Computed values

## a-B0.5Si0.29Zn0.14P0.07O1.65
r2SCAN+rVV10 results
remark: a learned potential made the glass
electronic dielectric constant: 2.29
static dielectric constant: 4.54

## amorphous silicon zirconium aluminum calcium oxynitride (Zr/(Si+Zr+Al+Ca) = 0.17, Al/(Si+Zr+Al+Ca) = 0.09, Ca/(Si+Zr+Al+Ca) = 0.07, N/(N+O) = 0.28)
r2SCAN+rVV10 results
remark: a learned potential made the glass
electronic dielectric constant: 3.22
static dielectric constant: 8.87

## a-SiO2–Li2O (64 mol% SiO2, 36 mol% Li2O)
r2SCAN+rVV10 results
remark: a learned potential made the glass
electronic dielectric constant: 2.39
static dielectric constant: 6.38

## amorphous silicon aluminum oxynitride (Al/(Si+Al) = 0.2, N/(N+O) = 0.71)
r2SCAN+rVV10 results
remark: a learned potential made the glass
electronic dielectric constant: 3.69
static dielectric constant: 8.06

## a-Sb0.36Te0.34Se0.3
r2SCAN+rVV10 results
remark: a learned potential made the glass
electronic dielectric constant: 15.5
static dielectric constant: 50.0

## amorphous Ta52Bi35Ge13 oxide
r2SCAN+rVV10 results
remark: a learned potential made the glass
electronic dielectric constant: 4.45
static dielectric constant: 24.2

## a-B0.55Si0.24Y0.21O1.62
r2SCAN+rVV10 results
remark: a learned potential made the glass
electronic dielectric constant: 2.65
static dielectric constant: 6.80

## amorphous silicon boron oxynitride (B/(Si+B) = 0.21, N/(N+O) = 0.24)
r2SCAN+rVV10 results
remark: a learned potential made the glass; the cells have voids
electronic dielectric constant: 2.46
static dielectric constant: 4.40

## a-B0.53P0.26Si0.21O1.86
r2SCAN+rVV10 results
remark: a learned potential made the glass
electronic dielectric constant: 2.27
static dielectric constant: 4.21

## a-Sn0.45In0.35Zr0.14Ge0.06O1.82
r2SCAN+rVV10 results
remark: a learned potential made the glass
electronic dielectric constant: 4.30
static dielectric constant: 16.4

## a-Hf0.83Al0.17O1.92
r2SCAN+rVV10 results
remark: a learned potential made the glass
electronic dielectric constant: 4.20
static dielectric constant: 18.9

## a-Hf0.56La0.44O1.78
r2SCAN+rVV10 results
remark: a learned potential made the glass
electronic dielectric constant: 4.28
static dielectric constant: 23.7

## amorphous Si76Al24 oxynitride with 18% N
r2SCAN+rVV10 results
remark: a learned potential made the glass
electronic dielectric constant: 2.57
static dielectric constant: 5.54

## a-Hf0.84Ti0.16O2
r2SCAN+rVV10 results
remark: a learned potential made the glass
electronic dielectric constant: 4.62
static dielectric constant: 21.2

## amorphous Ti48Ta25Nb7Te20 oxide
r2SCAN+rVV10 results
remark: a learned potential made the glass
electronic dielectric constant: 4.93
static dielectric constant: 25.5

## amorphous Ta71Si24Ga5 oxide
r2SCAN+rVV10 results
remark: a learned potential made the glass
electronic dielectric constant: 3.58
static dielectric constant: 12.8

## a-Si0.79P0.15Al0.06O2.04
r2SCAN+rVV10 results
remark: a learned potential made the glass; the cells have voids
electronic dielectric constant: 2.18
static dielectric constant: 3.98

## a-La0.95Zr0.05O1.52
r2SCAN+rVV10 results
remark: a learned potential made the glass
electronic dielectric constant: 4.29
static dielectric constant: 25.5

## amorphous Si57Ca43 oxide
r2SCAN+rVV10 results
remark: a learned potential made the glass
electronic dielectric constant: 2.59
static dielectric constant: 8.08

## amorphous Hf59La24Al17 oxide
r2SCAN+rVV10 results
remark: a learned potential made the glass
electronic dielectric constant: 4.03
static dielectric constant: 20.4

## a-Ge0.29Te0.07S0.64
r2SCAN+rVV10 results
remark: a learned potential made the glass
electronic dielectric constant: 4.69
static dielectric constant: 6.71

## amorphous lanthanum aluminum oxynitride (Al/(La+Al) = 0.39, N/(N+O) = 0.49)
r2SCAN+rVV10 results
remark: a learned potential made the glass
electronic dielectric constant: 5.10
static dielectric constant: 24.4

## amorphous silicon yttrium aluminum oxynitride (Y/(Si+Y+Al) = 0.25, Al/(Si+Y+Al) = 0.12, N/(N+O) = 0.23)
r2SCAN+rVV10 results
remark: a learned potential made the glass
electronic dielectric constant: 3.13
static dielectric constant: 9.16

## amorphous hafnium aluminum oxynitride (Al/(Hf+Al) = 0.45, N/(N+O) = 0.5)
r2SCAN+rVV10 results
remark: a learned potential made the glass
electronic dielectric constant: 5.02
static dielectric constant: 18.5